transition-state theory with Eckart tunneling on CCSD(T)//ωB97X-D3(BJ) predicts that the gas-phase conversion of AlCl3 to Al(SiHCl2)Cl2 via silylation by SiH2Cl2 with release of HCl (remark: not checked against measurements) has a base-10 logarithm of the limiting high-pressure rate constant k∞ in cm³ molecule⁻¹ s⁻¹ at 100 °C of -39.0, a base-10 logarithm of the limiting high-pressure rate constant k∞ in cm³ molecule⁻¹ s⁻¹ at 200 °C of -33.8, a base-10 logarithm of the limiting high-pressure rate constant k∞ in cm³ molecule⁻¹ s⁻¹ at 300 °C of -30.4 and a base-10 logarithm of the limiting high-pressure rate constant k∞ in cm³ molecule⁻¹ s⁻¹ at 400 °C of -28.0.
binary-encounter-Bethe (BEB) theory on Hartree-Fock orbitals with an ωB97M-V threshold predicts that gaseous PCl3 (name: phosphorus trichloride) (remark: not checked against measurements) has a total ionisation cross section σ_ion for 12 eV electrons of 0.235 Å², a total ionisation cross section σ_ion for 15 eV electrons of 1.34 Å², a total ionisation cross section σ_ion for 20 eV electrons of 4.23 Å², a total ionisation cross section σ_ion for 30 eV electrons of 8.21 Å², a total ionisation cross section σ_ion for 50 eV electrons of 11.4 Å² and a total ionisation cross section σ_ion for 70 eV electrons of 12.0 Å².
rev-vdW-DF2//r2SCAN+rVV10 gives Cl2 on defective single-layer MoS2 (unsupported), with 1 in 16 S sites of the top S layer vacant (molecular adsorption, coverage 0.72 nm⁻²) (remark: not checked against measurements; at best metastable, as a reacted form is lower in r2SCAN+rVV10) an Ead (negative values indicate attraction to the surface) of -0.27 eV.
r2SCAN+rVV10 predicts that an inhibitor layer of pyrrole (bound by pyrrole → C4H4N* + ½ H2) on clean (100)-oriented TiN surface (0.6 molecules per nm² in a 1.78 nm² surface cell) has a van der Waals surface coverage of 0.15, a largest pinhole diameter of 12.4 Å and a mean top-atom height of the adsorbed molecules above the surface of 3.3 Å.
ωB97M-V//ωB97X-D3(BJ) gives the gas-phase dissociation SeH(NEtMe)⁻ (in loosely held pieces) → SeH⁻ + NEtMe (remark: not checked against measurements) a fragmentation energy at 0 K of 0.37 eV.
r2SCAN gives the I2 stacking fault on (0001) in CdS in P63mc a fault energy per unit area of 12.2 mJ/m² and an unrelaxed fault energy of 12.3 mJ/m².
r2SCAN predicts that an O vacancy with added S near the interface of amorphous Al2O3 on amorphous InGaZn4O7 (0.1 Å into the amorphous Al2O3 from interface 1) (remark: one site in one model; one charge is only metastable; the glass itself may hold the carrier; the defect moves or rebonds away from this site; its depth differs with its charge; the same calculation in HSE06 missed its lab check) has a (+2/+1) charge transition level above the a-InGaZn4O7 VBM of 1.36 eV.
harmonic transition-state theory on optB88-vdW//rev-vdW-DF2 gives the reaction Si2H6* + F* → SiH3SiH2* + HF* on Mo(110) precovered with 7.1 F per nm² (A = 1.12 nm²) (remark: the same calculation in rev-vdW-DF2 missed its lab check on clean surfaces' barriers; the layer rearranges into a higher form than its reference, and a lower one may exist; an adsorbed state may be short-lived; an adsorbate has partly split) a log10 of the reverse rate constant in s⁻¹ at 300 °C, per site at unit coverages of 1.5.
B2GP-PLYP-D3(BJ)//ωB97X-D3(BJ) predicts that gaseous i-C3F7 (name: heptafluoroisopropyl radical) has an adiabatic ionization energy of 10.05 eV and an AEA of 2.49 eV.
ωB97X-D3(BJ) gives gaseous Ni(EtCp)2⁻ (doublet, rearranged, anion of: bis(ethylcyclopentadienyl)nickel) a zero-point energy EZP of 7.583 eV.
r2SCAN predicts that tetragonal (P42/nmc) ZrO2 with Al on 6.25% of the cation sites and compensating vacancies on 1.56% of the O sites (clamped to the polar phase's (111) plane at +3% biaxial strain, in its own lowest orientation, one quasi-random Zr30Al2O63 cell) (remark: the same calculation in r2SCAN+rVV10 missed its lab check; the tetragonal cell is distorted, and is tetragonal only on average) has an excess energy over the monoclinic thin film of 9.6 meV per formula unit.
transition-state theory on r2SCAN+rVV10 gives tetrakis(dimethylamido)hafnium adsorbed on a full inhibitor layer of butanethiol (bound by BuSH → C4H9S* + ½ H2; 5.7 per nm²), less one molecule per cell, on bare Ru(0001) surface (supercell area of 1.57 nm²) (remark: not checked against measurements; with estimated vibrations) a log10 of the rate constant for non-dissociative desorption in s⁻¹ at 150 °C of 12.5.